Computed values

Within optB88-vdW//rev-vdW-DF2, the reaction Al(N(CH3)2)2Cl* → Al(N(CH3)2)2* + Cl* on Al-terminated D023-ZrAl3(110) (remark: this method puts whole depositions too far uphill) is found to have a ΔE_rxn (species adsorbed separately) of 0.15 eV. Within rev-vdW-DF2, the reaction Si3H8* → SiH3SiHSiH3* + H* on Si-terminated NbSi2(10-12) precovered with 5.2 I per nm² (1.53 nm² cell) (remark: not checked against measurements; an adsorbed state may be short-lived; the surface itself rearranges; the layer rearranges into a higher form than its reference, and a lower one may exist) is found to have a ΔE_rxn (species adsorbed separately) of -0.45 eV. Within HSE06-D3(BJ)//r2SCAN+rVV10 with a ωB97M-V cluster correction, the reaction Ga(C2H5)2* → GaH(C2H5)* + C2H4(g) (β-hydride elimination; the group's β H atom goes to the Ga atom that bore the alkyl) at the two atoms of one dimer (Ge-Ga(C2H5)2 and Ge-H) on otherwise H-covered Si(001)-2×1, with its top layer of Ge (2.36 nm² surface cell) (remark: not checked against measurements) is found to have a reaction energy ΔE with the products at infinite separation of 1.40 eV, an energy change to the adsorbed products, before desorption of 0.85 eV and a desorption energy of the gaseous byproduct of 0.55 eV. Within RPBE//rev-vdW-DF2, the reaction Cu(cyclo[CH2CH2CHCHCH2CHCHCH])(hfac)* → Cu(hfac)* + cyclo[CH2CH2CHCHCH2CHCHCH]* on Al/Cu-terminated η2-CuAl(001) (axes b < c < a) (hfac: hexafluoroacetylacetonate) (remark: this method puts whole depositions too far uphill; close to its periodic image, so may depend on the cell's size) is found to have a ΔE_rxn (species adsorbed separately) of -0.18 eV. The reaction Si-C + CH3OH → Si-OCH3 + H-C of one molecule with one Si-C bond in amorphous SiOCN with 11 at.% H (Si40O40N18C10H14 model) (search over bonds of this kind, lowest result) was studied in rev-vdW-DF2 on r2SCAN+rVV10 geometries (remark: the same calculation in r2SCAN+rVV10 missed its lab check on reaction energies; the glass is a bond-switching model), where its net reaction energy E_rxn (reference: molecule in vacuum and empty glass matrix, negative values favorable) equals -2.64 eV. The reaction Al-O + CH3OH → Al-OCH3 + H-O of one molecule with one Al-O bond in amorphous LaAlO3 (mean over 3 typical bonds) was studied in r2SCAN+rVV10 (remark: this method missed its lab check on reaction energies; a learned potential made the glass; the search is unsure in glasses with a metal; many such bonds gave no path; at some sites the attacked bond doesn't fully break), where its net reaction energy E_rxn (reference: molecule in vacuum and empty glass matrix, negative values favorable) equals 2.03 eV. the elementary step cyclo[C(CH2CH3)(O)CHCHCHCH]* + O* -> cyclo[C(CH2CH3)(O)CHCCHCH]* + OH* on the Ir(100) surface was studied in optB88-vdW//rev-vdW-DF2 (remark: not checked against measurements), where its ΔE_rxn (species adsorbed separately) equals 0.37 eV. the SiH4* → SiH3* + H* elementary reaction on Si-terminated IrSi ((011) facet, axes b < a < c) with an Cl precoverage of 8.9 per nm² (1.57 nm² surface supercell) was studied in r2SCAN+rVV10//rev-vdW-DF2 (remark: not checked against measurements), where its ΔE_rxn (species adsorbed separately) equals -2.09 eV. Within r2SCAN+rVV10, the etch step *Ni + *F → NiF(g) (the Ni is an adatom, and takes F from the terrace) on Ni(111) with a terrace F coverage of 1.2 nm⁻² (surface unit cell of 0.83 nm²) (remark: not checked against measurements; the open-shell product is less sure) is found to have an overall reaction energy to the desorbed products of 3.44 eV and a desorption energy of the product molecule of 3.56 eV. the reaction Si3H8* → SiH3SiHSiH3* + H* on Ni/Si-terminated NiSi(111) precovered with 6.9 Cl per nm² (1.16 nm² cell) was studied in r2SCAN+rVV10//rev-vdW-DF2 (remark: not checked against measurements; an adsorbed state may be short-lived; the layer rearranges into a higher form than its reference, and a lower one may exist), where its ΔE_rxn (species adsorbed separately) equals -0.19 eV. the splitting of adsorbed SiHBr2 into adsorbed SiHBr and one bromine adatom on the silicon-terminated (210) face of HfSi (axis lengths b < c < a) was studied in rev-vdW-DF2 (remark: not checked against measurements), where its ΔE_rxn (species adsorbed separately) equals -0.29 eV. the conversion of surface-bound CH3OH to surface-bound CH3O and one H adatom on Rh(111) with acac preadsorbed at an areal density of 1.9 nm⁻² (1.57 nm² cell, acac: acetylacetonate) was studied in optB88-vdW//rev-vdW-DF2 (remark: not checked against measurements), where its ΔE_rxn (species adsorbed separately) equals 0.22 eV. Within RPBE//rev-vdW-DF2, the reaction cyclo[CH(Si)CHCHCHCH]* → (Cp)* + Si* on Si/Ti-terminated Ti5Si3(0001) (remark: not checked against measurements; the program warned about an electronic state) is found to have a ΔE_rxn (species adsorbed separately) of -1.15 eV. the reaction AlH(CH3)2* → AlH(CH3)* + CH3* on Al-terminated RuAl(100) precovered with 3.1 (Cp) per nm² (1.61 nm² cell) was studied in r2SCAN+rVV10//rev-vdW-DF2 (remark: this method puts whole depositions too far uphill; an adsorbed state may be short-lived), where its ΔE_rxn (species adsorbed separately) equals -0.20 eV. The reaction W-O + HF → W-F + H-O of one molecule with one W-O bond in WO3 in the amorphous state (search over bonds of this kind, lowest result) was studied in PBE0-D3(BJ) on r2SCAN+rVV10 geometries (remark: the same calculation in r2SCAN+rVV10 missed its lab check on reaction energies; a learned potential made the glass; its cells are open ones, with large voids; the search is unsure in glasses with a metal; the attacked bond doesn't fully break), where its net reaction energy E_rxn (reference: molecule in vacuum and empty glass matrix, negative values favorable) equals -0.98 eV. Within r2SCAN+rVV10, the reaction O-H* + AlCl3 → O-AlCl2* + HCl (first ligand exchange) on a-Ta2O5 with 4.7 OH/nm² (surface cell area 1.27 nm²) (remark: not checked against measurements; one patch of a glass that a learned potential made) is found to have a reaction energy from separated reactants to separated products of -1.73 eV, a ΔE_rxn from the separated reactants to the separated products, at the most favourable site found of -2.06 eV, a ΔE_rxn from the separated reactants to the adsorbed products, prior to desorption of -2.24 eV and a desorption energy E_des (gaseous product) of 0.51 eV.